First-principles data

Q: What does r2SCAN ΔSCF on r2SCAN+rVV10 geometries give for a C atom (in a molecule with no bond to the surface; bonded to 2 H, O and C) of intact adsorbed SiMe3(OEt) on amorphous SiO$_2$ surface at a coverage of 4.1 OH per nm² (surface concentration Γ = 0.69 nm⁻²) (remark: its lab check passed, but had no case like this; one small patch, and a learned potential made the glass; the surface is metastable, as it has a lower form)?
A: The binding energy E$_b$ of the carbon 1s level with respect to the vacuum level of the surface without adsorbates (calibrated to one measured line) is 291.99 eV.

Q: What does PBEsol give for the band of the symmetric N-H stretch of hydrogen-bonded NH2 bonded to Al (one mode per cell) at the reacting site after the step N-H* + Hf(NMe2)4 → N-Hf(NMe2)3* + HNMe2 on AlN(10-10), with one NH2 on each top Al and one H on each top N (0.9 nm² cell) (remark: not checked against measurements; the product may have lower forms)?
A: The infrared intensity per cell for polarization perpendicular to the surface is 1.6 km/mol.

Task: estimate the r2SCAN-D4 on a saddle from the learned potential OrbMol-v2 result for the gas-phase conversion of RuCl4 to Ru(SiH3)Cl3 via silylation by SiH4 with release of HCl (remark: not checked against measurements; DFT didn't confirm this saddle; a ground state's spin is unsure).
Answer: relative electronic energy ΔE of the singlet TS (separated reactants as zero) 77.5 kJ/mol and transition-state electronic energy relative to the separated reactants (triplet path) -13.6 kJ/mol

Q: What does ωB97M-V//ωB97X-D3(BJ) give for the gas-phase dissociative ionization e⁻ + NC4H8 → C4H7N⁺ (SMILES C1=NCCC1) + H + 2 e⁻ (parent molecule: the neutral radical of the pyrrolidino ligand) (remark: not checked against measurements)?
A: The thermochemical threshold at 0 K is 10.40 eV.

Task: estimate the r2SCAN result for the (111) twin interface in monoclinic HfO$_2$ (remark: not checked against measurements).
Answer: γ$_{GB}$ 1.051 J m⁻² and excess volume per unit area 0.11 angstrom

Q: What does r2SCAN give for a periodically ordered alloy containing 1 Be_Si per 16 Si lattice sites in silicon (Si) in Fd$\bar{3}$m (Si$_{15}$Be (F$\bar{4}$3m), uncharged cell, pure shear stress on (111) along [11$\bar{2}$], other stresses zero)?
A: The Si-Be bond length (most elongated bond of this type) under a shear strain of 0% is 2.256 angstrom, the Si-Be bond length (most elongated bond of this type) under a shear strain of 1.4% is 2.255 angstrom, the Si-Be bond length (most elongated bond of this type) under a shear strain of 3.5% is 2.244 angstrom, the Si-Be bond length (most elongated bond of this type) under a shear strain of 7% is 2.245 angstrom, the Si-Be bond length (most elongated bond of this type) under a shear strain of 10.5% is 2.245 angstrom and the Si-Be bond length (most elongated bond of this type) under a shear strain of 14% is 2.254 angstrom.

Task: estimate the LDA result for polar orthorhombic (Pca21) Hf0.5Zr0.5O2 with Gd on 6.25% of the cation sites, Sc on 6.25% of the cation sites and compensating vacancies on 3.12% of the O sites (stress-free, one quasi-random Hf14Zr14Gd2Sc2O62 cell, single domain, axis 1 the long one and 3 along the polarization as counted from fluorite) (remark: not checked against measurements; the polar phase is strongly distorted; functionals disagree widely).
Answer: 33 component of the piezoelectric stress tensor e 0.63 C m⁻²

Q: What does transition-state theory on r2SCAN+rVV10 give for the reaction MoCl5 → MoCl4* + Cl* at a full inhibitor layer of ethanol (bound by EtOH → C2H5O* + ½ H2; 6.7 per nm²) on bare TiN(100) (1.78 nm² cell, gas at 10 Pa) (remark: not checked against measurements; a product has no bond to the surface, and might desorb; an unconfirmed saddle; each molecule is taken to wait as the bound ion; with estimated vibrations)?
A: The log10(k$_{rev}$/s⁻¹) at 400 °C is 6.7.

Task: estimate the LDA result for wurtzite-structure GaN containing 8.33 at.% strontium and 8.33 at.% titanium relative to total cations (σ = 0, single SQS configuration, Ga$_{40}$Sr$_4$Ti$_4$N$_{48}$) (remark: the same calculation in HSE06 missed its lab check).
Answer: computed bandgap energy (counting any defect levels) 1.57 eV

Task: estimate the HSE06 result for a C dangling-bond center (C occupying an outermost-layer Si site, three back bonds to C) near the interface in model 4 of SiO$_2$ on the (0001) and (000-1) faces of 4H-SiC (0.9 Å into the 4H-SiC from interface 1, the Si face, (0001), of 4H-SiC against SiO2, total charge 0, reaction: C-H → bare C + H on a nearby anion) (remark: one path at one site in one model; the products have a lower arrangement; this method missed its lab check).
Answer: activation energy of the reverse reaction 0.13 eV and ΔE = E$_{final}$ − E$_{initial}$ 3.94 eV

Task: estimate the r2SCAN + T-matrix and Boltzmann transport result for $\mathrm{Al_{Ga}}$ in cubic gallium antimonide (neutral, defect concentration 1 × 10²⁰ cm⁻³) (remark: this method missed its lab check).
Answer: lattice thermal conductivity κ$_L$ at 300 K for a boundary mean free path of 20 nm 4.34 W/m-K, lattice thermal conductivity κ$_L$ at 300 K for a boundary mean free path of 100 nm 9.98 W/m-K and lattice thermal conductivity κ$_L$ at 300 K for a boundary mean free path of 1000 nm 21.0 W/m-K

Q: What does scalar-relativistic r2SCAN give for an isolated pair of neutral Mg and Br atoms (lowest electronic state found, relative to the separate atoms) (remark: not checked against measurements)?
A: The pair interaction energy at an interatomic distance of 2 Å is -2.155 eV and the pair interaction energy at an interatomic distance of 2.2 Å is -2.993 eV.

Q: What does scalar-relativistic MP2 give for an isolated system of one neutral boron atom and one neutral technetium atom (b = 0 trajectory on the lowest electronic state found, as a function of relative translational energy) (remark: not checked against measurements)?
A: The minimum interatomic separation R$_{min}$ in a collision at 1000 eV is 0.3797 angstrom and the minimum interatomic separation R$_{min}$ in a collision at 3000 eV is 0.2383 angstrom.

Task: estimate the HSE06 result for O vacancy with added H near the amorphous Al$_2$O$_3$/amorphous In$_3$GaZn$_2$O$_8$ interface (z = 0.4 Å into amorphous In$_3$GaZn$_2$O$_8$, with z = 0 at interface 1) (remark: one site in one model; a lower structure may be missing; the passivant doesn't stay bonded at the defect; its depth differs with its charge; not checked against measurements).
Answer: E$_{bind}$ of H (isolated-atom reference, positive = stable against loss of the atom), E$_F$ at the amorphous In$_3$GaZn$_2$O$_8$ VBM 4.98 eV, hydrogen binding energy (positive when bound, relative to the free atom) for a midgap Fermi level in amorphous In$_3$GaZn$_2$O$_8$ 3.85 eV and H binding energy with E$_F$ at the conduction band edge of a-In$_3$GaZn$_2$O$_8$ (free-atom reference, positive = bound) 2.72 eV

Q: What does r2SCAN+rVV10//rev-vdW-DF2 give for SiH4 adsorbed on Ru(10-11) (remark: the same calculation in rev-vdW-DF2 missed its lab check; some starts fell apart, so it may be short-lived)?
A: The chemisorption or physisorption energy (negative if bound) is -2.57 eV.

Q: What does rev-vdW-DF2 give for the reaction W((CH3)3CN)(N(CH3)2)2* → W(N(CH3)2)2* + (CH3)3CN* on W(110) (remark: this method puts whole depositions too far uphill)?
A: The energy change of the surface reaction, each species adsorbed on its own is -1.22 eV.

Task: estimate the r2SCAN result for $\mathrm{Nb_{In}}$ in bixbyite indium oxide in Ia$\bar{3}$ (lowest-energy configuration for each charge state) (remark: not checked against measurements).
Answer: algebraically smallest eigenvalue of P$_{ij}$, the elastic dipole tensor, in the +2 charge state with E$_F$ at the valence-band edge (positive if the crystal expands) -2.1 eV, middle eigenvalue of the elastic dipole tensor, charge state +2, E$_F$ at the valence band maximum (positive for lattice expansion) -1.8 eV and largest principal value of the elastic dipole tensor in charge state +2 with the Fermi level at the VBM (positive for lattice expansion) -0.9 eV

Task: estimate the r2SCAN with semicore states result for an O atom (bonded to 3 In and 1 Ga at 2.07 to 2.26 Å) in a-In-Ga-O (cation ratio In:Ga = 3:1) (pristine, quenched model 2) (remark: such values missed their lab check; a learned potential made the glass).
Answer: oxygen-17 quadrupolar coupling C_Q -2.30 MHz

Q: What does HSE06-D3(BJ)//r2SCAN+rVV10 give for MoCl5 adsorbed on a full inhibitor layer of hexanethiol (bound by HexSH + OH* → C6H13S* + H2O; 4.5 per nm²) on a-Al$_2$O$_3$ with a surface OH coverage of 7.2 per nm² (supercell area of 1.11 nm²) (remark: not checked against measurements; its electronic state is in doubt; one patch of a glass that a learned potential made; the adsorbed precursor has a lower state, perhaps behind a barrier; the slab has a lower form)?
A: The molecular adsorption energy (negative if bound) is -0.57 eV.

Task: estimate the B3LYP-D4/C-PCM with 12 explicit outer waters result for the neutral complex [WO$_2$(C$_3$H$_3$O$_4$)(OH)(H$_2$O)] in water (octahedral, singlet, ligand bound by 2 carboxyl O, protonated at carboxyl O; ligand, in any protonation state: malonate).
Answer: mean length of the W–O bonds to the ligand's carboxyl donors 2.149 angstrom, average W=O bond length 1.740 angstrom, average W–OH bond length 1.893 angstrom, average W–OH₂ bond length 2.221 angstrom, number of hydrogen bonds accepted from the solute by outer-shell water molecules 4 and number of hydrogen bonds accepted from outer-sphere water molecules 4

Task: estimate the r2SCAN-D4/SMD//B3LYP-D4 result for the reaction HF + Ge(OH)$_3$(SGeH$_3$) → GeF(OH)$_3$ + SH(GeH$_3$) in aqueous solution (pure water as a continuum only, non-dissociated solutes at 1 mol/L) (remark: checked against only a few measurements; the continuum hydrates HF too weakly).
Answer: change in Gibbs energy on reaction at 25 °C -21.0 kJ/mol

Q: What does r2SCAN give for an O atom (bonded to 1 In, 1 Ga and 2 Zn; 3.07 Å from the defect) at interstitial H (charge -1; as H on metal; nearest metals Ga at 1.6 Å, Ga at 2.3 Å, Zn at 2.6 Å, Zn at 3.1 Å and Zn at 3.3 Å) in amorphous In-Ga-Zn-O (In:Ga:Zn = 1:3:6) (remark: not checked against measurements; a learned potential made the glass; usually not the lowest form at this charge; without the cell's charged background, about 0.2 eV higher per unit of positive charge; with the core hole its sign may differ)?
A: The ΔE$_B$(O 1s, initial state) with respect to the pristine-film O average is 0.22 eV and the initial-state ΔBE(O 1s) vs. the same atom without the defect is 0.01 eV.

Task: estimate the HSE06-D3(BJ)//r2SCAN+rVV10 result for the reaction AlCl3(g) → AlCl2* + Cl* (dissociative adsorption; AlCl2 goes to the N atom and Cl to the Ga atom) at two bonded surface atoms (bare Ga and bare N) on clean (11$\bar{2}$0)-oriented GaN surface (simulation cell of area 1.14 nm²) (remark: not checked against measurements).
Answer: reactant adsorption energy (negative if bound) -3.69 eV and reaction energy ΔE$_r$ with respect to the isolated reactants -2.24 eV

Task: estimate the ωB97M-V//ωB97X-D3(BJ) result for cleavage of the VCl$_2$–O bond in gas-phase VOCl$_2$ (remark: not checked against measurements; unsure, as CCSD(T) disagrees).
Answer: dissociation energy at 0 K 5.47 eV